r2SCAN+U gives triclinic SrVF6 (P-1) a Pugh ratio (K/G) of 2.26, a longitudinal sound velocity of 4.35 km s⁻¹, a transverse sound velocity of 2.30 km s⁻¹, an average speed of sound of 2.57 km s⁻¹, a θ_Debye of 329 K and an amorphous limit of the lattice thermal conductivity of 0.92 W/mK.
r2SCAN+rVV10 gives triclinic C22H24CuN4O4 (P-1) a Pugh ratio (K/G) of 2.22, a longitudinal sound velocity of 3.66 km s⁻¹, a transverse sound velocity of 1.94 km s⁻¹, an average speed of sound of 2.17 km s⁻¹, a θ_Debye of 310 K and an amorphous limit of the lattice thermal conductivity of 0.97 W/mK.
DFT (r2SCAN) predicts that Ta5Rh4Ir (P4/mmm) (remark: metallic, and in good metals electrons carry most of the heat) has a Pugh ratio (K/G) of 2.83, a longitudinal sound velocity of 4.93 km s⁻¹, a transverse sound velocity of 2.41 km s⁻¹, an average speed of sound of 2.71 km s⁻¹, a θ_Debye of 323 K and an amorphous limit of the lattice thermal conductivity of 0.87 W/mK.
r2SCAN+rVV10 gives CsReBrCl3 (Ama2) a Pugh ratio (K/G) of 2.36, a longitudinal sound velocity of 2.46 km s⁻¹, a transverse sound velocity of 1.28 km s⁻¹, an average speed of sound of 1.43 km s⁻¹, a θ_Debye of 138 K and an amorphous limit of the lattice thermal conductivity of 0.29 W/mK.
DFT (r2SCAN) gives BaCl2·2H2O (P21/c) a Pugh ratio (K/G) of 2.59, a longitudinal sound velocity of 3.93 km s⁻¹, a transverse sound velocity of 1.98 km s⁻¹, an average speed of sound of 2.22 km s⁻¹, a θ_Debye of 272 K and an amorphous limit of the lattice thermal conductivity of 0.74 W/mK.
DFT (r2SCAN) predicts that tetragonal Ta4Nb5Pd (P4/mmm) (remark: metallic, and in good metals electrons carry most of the heat) has a Pugh ratio (K/G) of 4.08, a longitudinal sound velocity of 4.56 km s⁻¹, a transverse sound velocity of 1.96 km s⁻¹, an average speed of sound of 2.22 km s⁻¹, a θ_Debye of 253 K and an amorphous limit of the lattice thermal conductivity of 0.69 W/mK.
DFT (r2SCAN) predicts that tetragonal FeCo5Ni2 (I4/mmm) (remark: metallic, and in good metals electrons carry most of the heat) has a Pugh ratio (K/G) of 2.95, a longitudinal sound velocity of 5.78 km s⁻¹, a transverse sound velocity of 2.79 km s⁻¹, an average speed of sound of 3.14 km s⁻¹, a θ_Debye of 422 K and an amorphous limit of the lattice thermal conductivity of 1.3 W/mK.
DFT (r2SCAN) predicts that triclinic Pb2Cu7(AsO4)6 (P-1) has a Pugh ratio (K/G) of 2.22, a longitudinal sound velocity of 4.97 km s⁻¹, a transverse sound velocity of 2.64 km s⁻¹, an average speed of sound of 2.95 km s⁻¹, a θ_Debye of 378 K and an amorphous limit of the lattice thermal conductivity of 1.1 W/mK.
DFT (r2SCAN) gives monoclinic Co4Al5Si (C2/m) (remark: metallic, and in good metals electrons carry most of the heat) a Pugh ratio (K/G) of 1.78, a longitudinal sound velocity of 7.44 km s⁻¹, a transverse sound velocity of 4.22 km s⁻¹, an average speed of sound of 4.69 km s⁻¹, a θ_Debye of 594 K and an amorphous limit of the lattice thermal conductivity of 1.6 W/mK.
r2SCAN+rVV10 predicts that tetragonal BaSrRh2Ge2 (P4mm) (remark: metallic, and in good metals electrons carry most of the heat) has a Pugh ratio (K/G) of 1.37, a longitudinal sound velocity of 3.31 km s⁻¹, a transverse sound velocity of 2.01 km s⁻¹, an average speed of sound of 2.22 km s⁻¹, a θ_Debye of 222 K and an amorphous limit of the lattice thermal conductivity of 0.46 W/mK.
DFT (r2SCAN) predicts that tetragonal MgNiIr4Ga2 (P4/mmm) (remark: metallic, and in good metals electrons carry most of the heat) has a Pugh ratio (K/G) of 2.03, a longitudinal sound velocity of 5.05 km s⁻¹, a transverse sound velocity of 2.75 km s⁻¹, an average speed of sound of 3.07 km s⁻¹, a θ_Debye of 383 K and an amorphous limit of the lattice thermal conductivity of 1.0 W/mK.
DFT (r2SCAN) predicts that HfPd5Sb (P4/mmm) (remark: metallic, and in good metals electrons carry most of the heat) has a Pugh ratio (K/G) of 3.07, a longitudinal sound velocity of 4.42 km s⁻¹, a transverse sound velocity of 2.10 km s⁻¹, an average speed of sound of 2.37 km s⁻¹, a θ_Debye of 272 K and an amorphous limit of the lattice thermal conductivity of 0.72 W/mK.
DFT (r2SCAN) gives monoclinic Sr8AgZn2 (C2/m) (remark: metallic, and in good metals electrons carry most of the heat) a Pugh ratio (K/G) of 1.99, a longitudinal sound velocity of 2.84 km s⁻¹, a transverse sound velocity of 1.56 km s⁻¹, an average speed of sound of 1.73 km s⁻¹, a θ_Debye of 151 K and an amorphous limit of the lattice thermal conductivity of 0.28 W/mK.
DFT (r2SCAN) predicts that tetragonal Y2MnNi3Ga4 (P-4m2) (remark: metallic, and in good metals electrons carry most of the heat) has a Pugh ratio (K/G) of 3.04, a longitudinal sound velocity of 4.77 km s⁻¹, a transverse sound velocity of 2.28 km s⁻¹, an average speed of sound of 2.56 km s⁻¹, a θ_Debye of 299 K and an amorphous limit of the lattice thermal conductivity of 0.80 W/mK.
r2SCAN+U gives Ba3Fe2ZrO9 (P-3m1) (remark: metallic, and in good metals electrons carry most of the heat) a Pugh ratio (K/G) of 1.66, a longitudinal sound velocity of 6.50 km s⁻¹, a transverse sound velocity of 3.76 km s⁻¹, an average speed of sound of 4.17 km s⁻¹, a θ_Debye of 526 K and an amorphous limit of the lattice thermal conductivity of 1.4 W/mK.
DFT (r2SCAN) gives orthorhombic Ta2NbWB4 (Amm2) (remark: metallic, and in good metals electrons carry most of the heat) a Pugh ratio (K/G) of 1.39, a longitudinal sound velocity of 6.86 km s⁻¹, a transverse sound velocity of 4.15 km s⁻¹, an average speed of sound of 4.59 km s⁻¹, a θ_Debye of 614 K and an amorphous limit of the lattice thermal conductivity of 1.7 W/mK.